Calculated properties

| formula | symmetry | method | density of states within about 0.4 eV of the Fermi level [states/eV per atom] |
|---|---|---|---|
| CGaTaZr | P3m1 | vdW-DF-cx | 0.330 |